Relaxed structures from a DFT study of an As vacancy near the interface of Al2O3 on Ga-terminated GaAs(001)

They can include metastable forms and reference structures, such as a clean host or a free molecule. Learned potentials proposed many of the starting structures, and made any amorphous part.

A periodic cell (Al56As47Ga56H2O95, charge +1), relaxed in HSE06:
256
Lattice="11.3358 0 0 0 11.3358 0 -0.0466 0.1965 31.2178" pbc="T T T"
O 1.786 4.125 0.227
Ga 8.686 8.707 0.176
Ga 2.583 8.838 0.246
Ga 8.175 2.755 0.284
Ga 0.15 11.278 0.334
Ga 5.808 5.522 0.356
Ga 5.272 0.488 0.491
Ga 2.885 2.925 0.968
As 9.824 4.31 1.42
As 1.269 7.172 1.499
As 7.077 7.291 1.513
As 4.11 10.076 1.727
As 9.907 10.081 1.758
As 1.354 1.369 1.933
As 6.964 1.478 1.898
As 4.376 4.46 1.983
Ga 8.469 5.769 2.948
Ga 11.236 2.993 3.026
Ga 5.623 8.634 3.034
Ga 2.705 5.869 3.068
Ga 11.306 8.561 3.077
Ga 8.464 0.07 3.219
Ga 2.796 0.043 3.32
Ga 5.712 2.993 3.361
As 9.856 1.593 4.545
As 1.338 4.381 4.491
As 9.856 7.159 4.48
As 4.175 7.256 4.502
As 4.211 1.541 4.646
As 7.141 4.468 4.606
As 1.327 9.961 4.614
As 7.014 9.994 4.566
Ga 5.602 5.838 5.945
Ga 11.274 5.788 5.939
Ga 8.459 8.576 5.95
Ga 5.644 0.12 6.014
Ga 11.272 0.137 5.957
Ga 2.749 2.982 5.978
Ga 8.486 2.994 6.013
Ga 2.791 8.617 6.008
As 1.351 1.544 7.408
As 7.047 1.575 7.413
As 4.191 4.401 7.381
As 9.889 4.399 7.426
As 1.35 7.2 7.394
As 7.021 7.22 7.411
As 9.865 10.037 7.375
As 4.202 10.055 7.41
Ga 2.801 0.141 8.826
Ga 8.469 0.136 8.792
Ga 5.605 2.99 8.828
Ga 11.271 2.961 8.832
Ga 2.765 5.799 8.806
Ga 8.45 5.808 8.83
Ga 11.298 8.647 8.823
Ga 5.608 8.651 8.823
As 1.347 4.397 10.227
As 4.163 7.242 10.235
As 7.028 10.086 10.212
As 9.86 1.535 10.25
As 4.197 1.561 10.273
As 7.016 4.42 10.269
As 9.865 7.239 10.258
As 1.418 10.045 10.272
Ga -0.006 0.142 11.647
Ga 2.747 3.001 11.642
Ga 8.447 8.71 11.628
Ga 5.684 0.173 11.678
Ga 8.405 2.937 11.657
Ga 11.3 5.818 11.672
Ga 5.557 5.854 11.659
Ga 2.773 8.585 11.747
As 9.832 4.394 13.012
As 9.902 10.061 13.022
As 1.378 1.588 13.085
As 4.152 4.429 13.059
As 7.015 7.286 13.079
As 4.28 10.04 13.143
As 7.015 1.576 13.156
As 1.367 7.175 13.222
Ga 8.52 0.111 14.472
Ga 2.882 0.246 14.505
Ga 5.54 3.069 14.511
Ga 11.277 3.072 14.471
Ga 8.326 5.669 14.458
Ga 11.093 8.533 14.516
Ga 2.772 5.68 14.64
As 5.842 8.807 14.648
As 1.297 10.118 15.639
As 9.791 1.716 15.83
As 6.639 4.716 15.888
H 3.788 6.551 15.893
As 9.666 7.048 15.945
As 4.067 1.727 16.025
As 1.316 4.363 16.067
Ga 7.342 10.199 16.119
Ga 4.936 7.645 16.711
Ga 8.021 3.081 16.915
Ga 0.033 0.329 17.016
Ga 5.812 0.412 17.11
Ga 0.014 5.992 17.368
Ga 8.028 8.256 17.451
Ga 2.37 2.715 17.626
Ga 2.044 9.007 17.602
O 6.886 1.846 17.911
O 0.669 7.758 17.939
O 3.818 8.567 17.902
O 6.271 7.525 18.049
O 1.219 1.252 18.215
O 11.075 10.44 18.442
O 8.656 3.705 18.518
O 4.781 11.123 18.603
Al 10.877 8.746 18.872
O 2.909 3.85 19.002
O 11.226 5.047 18.959
O 9.254 8.046 18.963
O 2.199 10.032 19.23
Al 3.947 9.718 19.444
Al 7.556 2.378 19.493
Al 1.011 11.345 19.585
Al 10.021 3.815 19.693
Al 5.871 7.533 19.837
Al 5.268 0.661 20.012
O 6.376 3.672 20.126
Al 4.404 3.926 20.143
Al 1.358 4.707 20.142
O 9.176 2.209 20.246
O 4.923 5.85 20.162
O 6.959 0.685 20.291
O 1.861 6.554 20.272
O 0.366 3.118 20.359
O 7.372 6.765 20.428
O 6.292 9.272 20.47
O 4.37 2.076 20.632
O 4.188 8.229 20.605
O 11.285 8.567 20.605
Al 8.836 7.676 20.689
Al 7.269 5.052 20.84
O 10.897 11.245 20.824
O 9.061 4.781 20.931
Al 3.471 6.53 20.949
O 1.845 0.853 21.023
O 4.286 10.833 21.039
Al 7.412 10.504 21.249
O 3.051 4.583 21.291
O 8.781 9.331 21.285
Al 9.753 1.113 21.387
Al 0.542 7.019 21.409
Al 3.439 0.991 21.711
Al 0.917 2.193 21.714
O 0.322 5.237 21.675
Al 10.453 9.763 21.668
O 9.892 7.056 22.063
Al 5.074 9.284 22.053
O 8.565 0.271 22.26
Al 10.009 5.196 22.434
O 6.755 5.157 22.542
O 10.769 1.847 22.642
O 3.584 6.663 22.774
O 6.457 10.34 22.84
O 2.116 2.731 22.885
O 6.047 7.871 22.941
Al 2.918 4.386 23.048
O 1.032 7.644 23.001
O 4.022 0.771 23.349
O 6.668 2.095 23.286
Al 5.371 6.189 23.284
O 3.666 9.378 23.329
O 9.019 3.823 23.38
O 10.784 9.675 23.379
Al 7.233 3.769 23.555
O 4.576 4.427 23.581
Al 7.666 0.345 23.79
Al 2.629 7.911 23.753
Al 10.655 7.56 23.872
Al 9.847 2.425 24.046
Al 7.093 8.888 24.04
O 10.66 5.77 24.051
O 1.527 0.638 24.286
Al 5.317 1.556 24.256
Al 3.11 10.845 24.356
Al 0.43 10.619 24.519
O 2.019 4.424 24.594
O 8.246 10.158 24.553
Al 1.528 2.539 24.653
O 8.831 7.781 24.688
O 8.768 1.363 24.876
O 11.156 3.047 25.007
O 5.29 6.297 25.03
O 1.846 9.612 24.953
O 6.429 0.489 25.224
O 6.769 4.185 25.185
O 4.59 2.625 25.422
Al 4.97 4.45 25.358
Al 10.872 4.771 25.444
O 2.358 7.149 25.438
Al 9.499 9.362 25.492
O 11.071 8.159 25.579
O 6.082 8.948 25.577
O 10.641 10.748 25.847
O 4.009 11.363 25.841
Al 2.252 5.444 26.042
Al 1.382 8.428 26.219
Al 5.843 7.323 26.311
O 2.014 2.26 26.395
O 9.382 5.113 26.352
Al 5.657 10.512 26.367
Al 7.797 1.139 26.452
Al 8.952 7.085 26.512
Al 3.69 1.682 26.562
O 3.783 4.859 26.633
Al 7.582 4.559 26.735
O 0.631 5.227 26.76
O 7.324 6.495 26.789
O 7.921 2.773 27.058
O 8.891 8.901 27.091
O 4.626 7.236 27.576
Al 10.538 11.062 27.578
O 6.691 11.469 27.616
O 2.096 9.013 27.738
O 9.079 0.672 27.817
Al 0.854 2.283 27.801
O 6.057 4.524 27.835
O 4.819 9.841 27.826
O 0.691 0.542 28.047
O 10.672 3.156 28.013
O 9.921 6.904 28.01
Al 10.383 5.167 28.127
O 4.352 1.646 28.17
Al 4.52 5.542 28.262
Al 9.011 2.655 28.45
Al 3.748 8.533 28.387
O 11.017 9.681 28.535
O 8.623 4.509 28.766
Al 9.661 8.537 28.777
Al 4.836 11.3 28.774
Al 1.43 10.344 28.932
O 3.001 5.419 29.044
O 1.878 2.844 29.115
Al 7.701 11.45 29.231
Al 6.95 4.863 29.32
O 3.032 11.293 29.286
Al 3.153 1.72 29.511
O 0.092 5.346 29.598
O 8.429 9.837 29.722
Al 1.72 4.595 29.771
O 5.668 6.025 29.756
O 8.291 1.847 29.896
O 3.504 8.508 30.06
O 6.012 11.451 30.085
H 10.79 0.989 30.42
O 9.792 7.724 30.485
O 1.19 10.165 30.719
O 3.953 1.984 31.034
O 6.927 4.251 30.958
Ga 10.871 6.264 31.16

A periodic cell (Al56As47Ga56H2O95, net moment 1 μB), relaxed in HSE06:
256
Lattice="11.3358 0 0 0 11.3358 0 -0.0466 0.1965 31.2178" pbc="T T T"
O 1.784 4.129 0.222
Ga 8.681 8.707 0.175
Ga 2.581 8.843 0.249
Ga 8.171 2.761 0.289
Ga 0.143 11.279 0.331
Ga 5.803 5.527 0.357
Ga 5.268 0.494 0.495
Ga 2.88 2.929 0.969
As 9.817 4.317 1.415
As 1.261 7.179 1.495
As 7.07 7.297 1.508
As 4.101 10.087 1.724
As 9.898 10.085 1.753
As 1.344 1.374 1.924
As 6.956 1.487 1.898
As 4.369 4.468 1.98
Ga 8.461 5.775 2.949
Ga 11.227 2.999 3.021
Ga 5.613 8.644 3.027
Ga 2.696 5.877 3.066
Ga 11.297 8.568 3.078
Ga 8.454 0.076 3.216
Ga 2.784 0.053 3.32
Ga 5.701 3.001 3.364
As 9.843 1.603 4.531
As 1.324 4.391 4.478
As 9.844 7.168 4.473
As 4.162 7.272 4.487
As 4.197 1.552 4.642
As 7.129 4.478 4.601
As 1.314 9.97 4.608
As 6.998 10.002 4.554
Ga 11.264 5.795 5.937
Ga 5.587 5.857 5.935
Ga 8.439 8.585 5.943
Ga 5.628 0.127 6.011
Ga 11.254 0.148 5.95
Ga 2.732 2.997 5.973
Ga 8.473 2.999 6.009
Ga 2.78 8.627 6.005
As 1.329 1.559 7.391
As 7.029 1.583 7.399
As 4.168 4.432 7.358
As 9.873 4.407 7.414
As 1.338 7.21 7.382
As 7.002 7.232 7.401
As 4.187 10.063 7.404
As 9.838 10.051 7.354
Ga 8.445 0.142 8.791
Ga 2.776 0.155 8.812
Ga 5.583 3.018 8.794
Ga 11.254 2.972 8.83
Ga 2.754 5.822 8.815
Ga 8.43 5.815 8.822
Ga 5.59 8.658 8.83
Ga 11.269 8.657 8.8
As 9.835 1.548 10.238
As 4.167 1.607 10.218
As 1.325 4.414 10.218
As 6.992 4.424 10.243
As 9.847 7.247 10.232
As 4.149 7.26 10.247
As 1.374 10.059 10.23
As 7.008 10.097 10.211
Ga 11.303 0.149 11.635
Ga 5.634 0.222 11.627
Ga 2.73 3.019 11.636
Ga 8.43 8.699 11.626
Ga 8.379 2.951 11.65
Ga 11.275 5.836 11.668
Ga 5.558 5.857 11.666
Ga 2.743 8.646 11.731
As 4.125 4.438 13.05
As 9.806 4.402 13.007
As 4.215 10.147 13.044
As 9.888 10.058 13.011
As 1.332 1.615 13.067
As 6.986 1.583 13.13
As 7.034 7.259 13.071
As 1.353 7.183 13.185
Ga 2.856 0.279 14.455
Ga 5.519 3.078 14.5
Ga 11.221 3.057 14.47
Ga 8.318 5.674 14.472
Ga 11.098 8.531 14.503
Ga 8.45 11.4 14.454
Ga 2.776 5.727 14.645
As 5.673 8.674 14.597
As 1.322 10.106 15.63
As 9.755 1.653 15.812
H 3.672 6.54 15.79
As 6.632 4.699 15.905
As 9.671 7.059 15.949
As 4.058 1.72 16.015
As 1.291 4.344 16.026
Ga 7.216 10.095 16.016
Ga 5.048 7.61 16.807
Ga 8.014 3.041 16.901
Ga 0.041 0.31 17.001
Ga 5.806 0.375 17.084
Ga 0.022 5.973 17.347
Ga 8.041 8.292 17.462
Ga 2.364 2.73 17.597
Ga 2.084 8.975 17.586
O 6.873 1.814 17.925
O 0.695 7.742 17.937
O 3.838 8.513 17.961
O 1.218 1.252 18.206
O 6.356 7.535 18.177
O 11.087 10.435 18.448
O 8.669 3.67 18.507
O 4.799 11.086 18.606
Al 10.908 8.737 18.866
O 2.913 3.849 19.004
O 11.237 5.043 18.96
O 9.28 8.053 18.979
O 2.21 10.024 19.228
Al 3.951 9.692 19.447
Al 7.571 2.366 19.487
Al 1.028 11.344 19.567
Al 10.033 3.803 19.684
Al 5.918 7.539 19.915
Al 5.295 0.642 19.993
O 6.397 3.664 20.134
Al 4.42 3.913 20.145
Al 1.377 4.697 20.127
O 4.964 5.842 20.211
O 6.98 0.672 20.31
O 9.186 2.202 20.257
O 1.888 6.546 20.279
O 0.376 3.112 20.363
O 7.41 6.766 20.512
O 6.32 9.269 20.533
O 4.393 2.061 20.619
O 4.212 8.224 20.646
O -0.023 8.56 20.609
Al 8.872 7.684 20.698
O 10.92 11.246 20.832
O 9.08 4.767 20.937
Al 7.284 5.045 20.858
O 1.866 0.851 21.022
Al 3.495 6.52 20.961
O 4.309 10.823 21.044
O 3.073 4.571 21.296
O 8.812 9.335 21.309
Al 7.437 10.505 21.275
Al 9.771 1.109 21.393
Al 0.569 7.012 21.411
Al 3.466 0.975 21.696
Al 0.935 2.187 21.713
O 0.348 5.231 21.682
Al 10.488 9.76 21.667
O 9.923 7.053 22.073
Al 5.091 9.289 22.067
O 8.584 0.278 22.283
Al 10.033 5.189 22.43
O 6.767 5.143 22.563
O 10.788 1.841 22.651
O 3.591 6.647 22.792
O 2.116 2.739 22.895
O 6.475 10.345 22.872
O 1.05 7.641 23.008
O 6.054 7.868 22.968
Al 2.923 4.392 23.051
O 4.029 0.772 23.348
O 6.681 2.09 23.299
Al 5.384 6.179 23.294
O 3.679 9.376 23.345
O 9.035 3.817 23.392
O 10.802 9.672 23.385
Al 7.25 3.761 23.568
O 4.581 4.419 23.595
Al 7.675 0.343 23.804
Al 2.646 7.905 23.76
Al 10.671 7.555 23.867
Al 9.86 2.417 24.049
O 10.672 5.765 24.056
Al 7.107 8.888 24.053
O 1.538 0.638 24.293
Al 5.323 1.554 24.259
Al 3.118 10.846 24.357
Al 0.442 10.62 24.522
O 2.022 4.428 24.601
O 8.259 10.159 24.574
Al 1.536 2.541 24.653
O 8.838 7.779 24.693
O 8.777 1.364 24.89
O 11.164 3.04 25.019
O 5.299 6.29 25.043
O 1.855 9.615 24.963
O 6.436 0.49 25.237
O 6.779 4.18 25.196
O 4.6 2.621 25.43
Al 4.978 4.445 25.367
Al 10.88 4.765 25.446
O 2.367 7.149 25.449
Al 9.515 9.358 25.495
O 11.079 8.154 25.581
O 6.093 8.947 25.591
O 4.016 11.362 25.845
O 10.654 10.746 25.853
Al 2.258 5.443 26.048
Al 1.389 8.429 26.221
Al 5.852 7.321 26.317
O 2.021 2.26 26.397
O 9.39 5.11 26.355
Al 5.664 10.512 26.373
Al 7.802 1.139 26.458
Al 8.961 7.084 26.512
Al 3.695 1.679 26.565
O 3.787 4.855 26.64
Al 7.589 4.557 26.743
O 0.636 5.221 26.767
O 7.333 6.495 26.799
O 7.923 2.771 27.068
O 8.9 8.9 27.093
O 4.631 7.238 27.579
Al 10.542 11.063 27.581
O 6.694 11.47 27.625
O 2.099 9.015 27.742
O 9.084 0.672 27.822
Al 0.857 2.285 27.798
O 6.059 4.525 27.838
O 4.821 9.843 27.832
O 0.695 0.544 28.049
O 10.674 3.155 28.019
O 9.929 6.904 28.009
Al 10.388 5.168 28.126
O 4.356 1.647 28.173
Al 4.522 5.544 28.264
Al 3.751 8.534 28.39
Al 9.014 2.654 28.456
O 11.021 9.682 28.537
O 8.623 4.511 28.766
Al 9.665 8.537 28.777
Al 4.839 11.303 28.778
Al 1.433 10.346 28.934
O 3 5.429 29.043
O 1.882 2.85 29.11
Al 7.701 11.451 29.236
Al 6.951 4.867 29.322
O 3.033 11.297 29.286
Al 3.154 1.723 29.511
O 0.093 5.348 29.597
O 8.428 9.838 29.72
Al 1.721 4.6 29.768
O 5.668 6.029 29.755
O 8.289 1.849 29.9
O 3.504 8.512 30.063
O 6.013 11.453 30.09
H 10.782 0.982 30.41
O 9.789 7.726 30.481
O 1.189 10.169 30.718
O 3.952 1.991 31.032
O 6.922 4.253 30.956
Ga 10.87 6.266 31.16

A periodic cell (Al56As47Ga56H2O95, net moment 1 μB), relaxed in HSE06:
256
Lattice="11.3358 0 0 0 11.3358 0 -0.0466 0.1965 31.2178" pbc="T T T"
O 1.735 4.092 0.231
Ga 8.656 8.706 0.157
Ga 2.566 8.842 0.238
Ga 8.162 2.746 0.262
Ga 5.798 5.497 0.332
Ga 0.118 11.269 0.323
Ga 5.258 0.482 0.475
Ga 2.854 2.909 0.971
As 9.796 4.309 1.394
As 1.242 7.173 1.478
As 7.046 7.282 1.485
As 4.085 10.08 1.711
As 9.867 10.076 1.745
As 1.317 1.356 1.921
As 6.94 1.479 1.877
As 4.348 4.457 1.959
Ga 8.434 5.76 2.926
Ga 11.197 2.987 3.004
Ga 2.668 5.862 3.045
Ga 5.584 8.623 3.007
Ga 11.268 8.552 3.061
Ga 8.417 0.062 3.208
Ga 2.758 0.032 3.308
Ga 5.672 2.983 3.343
As 9.808 1.593 4.515
As 1.292 4.378 4.462
As 9.811 7.15 4.457
As 4.127 7.256 4.469
As 6.953 9.985 4.542
As 4.164 1.536 4.626
As 7.099 4.463 4.578
As 1.284 9.95 4.593
Ga 11.212 0.127 5.924
Ga 5.55 5.835 5.906
Ga 11.227 5.776 5.924
Ga 8.398 8.565 5.921
Ga 5.57 0.101 6.006
Ga 2.691 2.973 5.955
Ga 8.434 2.986 5.993
Ga 2.743 8.604 5.993
As 4.138 4.405 7.328
As 9.798 10.03 7.327
As 1.276 1.537 7.369
As 6.994 1.553 7.371
As 9.828 4.396 7.406
As 1.299 7.193 7.372
As 6.95 7.217 7.375
As 4.117 10.048 7.414
Ga 2.664 0.118 8.828
Ga 8.405 0.115 8.77
Ga 11.201 2.941 8.813
Ga 5.539 2.973 8.757
Ga 2.731 5.798 8.78
Ga 8.376 5.812 8.802
Ga 5.551 8.647 8.815
Ga 11.219 8.641 8.782
As 9.786 1.507 10.238
As 4.121 1.551 10.172
As 1.295 4.382 10.166
As 6.958 4.375 10.194
As 4.099 7.252 10.216
As 9.782 7.264 10.214
As 6.994 10.067 10.199
As 1.218 10.058 10.287
Ga 5.564 0.153 11.582
Ga 2.663 2.937 11.568
Ga 8.335 2.917 11.624
Ga 5.56 5.847 11.581
Ga 11.216 5.81 11.566
Ga 2.668 8.637 11.689
Ga 8.402 8.705 11.682
Ga 11.108 0.11 11.787
As 9.845 4.33 12.938
As 4.056 4.432 12.883
As 6.984 7.254 13.013
As 4.18 10.08 13.003
As 1.307 1.55 13.074
As 6.888 1.562 13.078
As 1.185 7.212 13.092
As 9.596 10.136 13.328
Ga 5.359 3.026 14.33
Ga 8.476 5.795 14.276
Ga 2.854 0.201 14.438
Ga 2.674 5.728 14.38
Ga 11.231 3.002 14.467
Ga 5.649 8.748 14.49
Ga 11.164 8.688 14.579
Ga 7.989 0.229 14.89
As 6.917 4.457 15.539
As 4.126 7.16 15.675
As 1.553 9.992 15.798
As 9.816 1.659 15.94
As 1.403 4.283 15.94
As 9.766 7.028 15.932
As 4.131 1.678 15.962
Ga 6.225 0.565 16.801
Ga 0.107 0.16 16.991
Ga 5.554 5.787 17.029
Ga 8.259 3.229 17.058
Ga 0.234 5.965 17.243
Ga 2.809 8.317 17.31
Ga 2.357 2.641 17.582
O 6.676 7.049 17.931
O 1.106 7.586 17.883
O 7.093 2.037 17.959
Ga 8.524 6.591 18.025
H 4.864 4.823 18.096
O 5.296 11.036 18.099
O 1.254 1.181 18.19
O 8.774 4.591 18.311
O 11.028 10.357 18.417
O 4.158 8.336 18.708
O -0.019 5.043 18.86
Al 0.088 8.684 18.879
O 9.821 7.622 19.012
O 2.754 3.717 19.104
O 1.9 9.83 19.434
Al 5.964 7.68 19.509
Al 0.962 11.338 19.563
Al 5.238 0.275 19.672
Al 7.274 2.236 19.698
Al 9.951 4.053 19.676
Al 4.37 3.614 20.04
Al 1.296 4.673 20.038
Al 3.432 9.289 19.985
O 9.015 2.384 20.062
O 6.287 3.708 20.156
O 7.621 6.896 20.193
O 6.852 0.569 20.283
O 4.424 1.828 20.314
O 0.246 3.129 20.355
O 5.297 6.236 20.395
O 2.04 6.388 20.372
O 6.178 9.169 20.553
Al 9.122 7.66 20.657
O 0.054 8.54 20.706
O 10.848 11.356 20.733
Al 7.039 5.301 20.802
O 4.164 10.729 20.811
O 8.983 4.893 20.945
O 1.847 0.89 21.002
Al 3.67 6.415 21.093
O 8.851 9.357 21.093
Al 9.694 1.256 21.233
Al 7.404 10.416 21.231
O 3.549 4.523 21.331
O 3.77 8.223 21.322
Al 0.715 7.005 21.448
Al 3.505 0.896 21.542
O 0.263 5.277 21.587
Al 10.486 9.85 21.595
Al 0.909 2.223 21.693
O 8.551 0.319 22.142
O 9.898 7.114 22.19
Al 5.139 9.096 22.22
Al 9.969 5.245 22.433
O 10.715 1.887 22.563
O 6.792 5.218 22.559
O 2.091 2.873 22.823
O 6.504 10.27 22.83
O 3.604 6.398 22.986
Al 3.123 4.424 23.087
O 1.128 7.619 23.053
O 6.105 7.795 23.1
O 4.051 0.775 23.232
O 6.69 2.103 23.245
O 10.845 9.754 23.306
O 9.019 3.855 23.366
Al 5.454 6.109 23.426
Al 7.224 3.791 23.536
O 3.793 9.355 23.559
Al 7.701 0.336 23.728
O 4.755 4.303 23.723
Al 10.722 7.556 23.845
Al 2.74 7.845 23.776
Al 9.855 2.454 24.002
O 10.713 5.769 24.047
Al 7.2 8.82 24.128
O 1.556 0.711 24.22
Al 5.329 1.567 24.214
Al 3.126 10.871 24.355
O 8.322 10.164 24.502
Al 0.443 10.701 24.475
Al 1.568 2.606 24.602
O 2.129 4.431 24.609
O 8.81 7.787 24.73
O 8.788 1.37 24.828
O 11.182 3.065 24.961
O 1.827 9.716 24.99
O 6.458 0.467 25.164
O 6.875 4.203 25.201
O 5.333 6.254 25.162
Al 10.905 4.774 25.433
O 4.699 2.584 25.494
Al 5.076 4.402 25.517
O 2.387 7.185 25.482
O 11.084 8.187 25.542
Al 9.55 9.38 25.487
O 6.17 8.943 25.646
O 10.664 10.784 25.826
O 4.035 11.395 25.813
Al 2.291 5.459 26.047
Al 1.396 8.487 26.195
Al 5.674 10.525 26.345
Al 7.811 1.144 26.401
O 2.034 2.269 26.363
O 9.431 5.137 26.351
Al 5.892 7.33 26.391
Al 8.984 7.112 26.523
Al 3.701 1.684 26.566
O 3.778 4.832 26.699
Al 7.662 4.568 26.753
O 0.665 5.217 26.753
O 7.377 6.512 26.876
O 7.946 2.765 27.037
O 8.934 8.934 27.089
O 4.629 7.249 27.611
Al 10.554 11.081 27.558
O 6.705 11.484 27.58
O 2.092 9.035 27.74
O 9.092 0.68 27.798
Al 0.873 2.302 27.765
O 6.051 4.523 27.779
O 4.807 9.862 27.803
O 0.706 0.563 28.033
O 10.684 3.163 27.991
O 9.976 6.929 28.001
Al 10.414 5.182 28.1
O 4.344 1.646 28.18
Al 4.501 5.552 28.283
Al 9.03 2.636 28.425
Al 3.739 8.555 28.383
O 11.024 9.71 28.533
O 8.612 4.512 28.713
Al 9.679 8.558 28.774
Al 4.819 11.304 28.77
Al 1.427 10.36 28.929
O 1.882 2.86 29.094
O 3.006 5.44 29.112
Al 7.698 11.455 29.199
Al 6.941 4.85 29.279
O 3.023 11.298 29.292
Al 3.14 1.726 29.51
O 0.086 5.344 29.591
O 5.67 6.008 29.732
O 8.422 9.843 29.702
Al 1.71 4.593 29.781
O 8.292 1.847 29.873
O 3.508 8.533 30.058
O 6.009 11.452 30.064
H 10.762 0.974 30.401
O 9.779 7.733 30.472
O 1.175 10.168 30.713
O 6.913 4.231 30.915
O 3.936 1.984 31.033
Ga 10.852 6.265 31.147
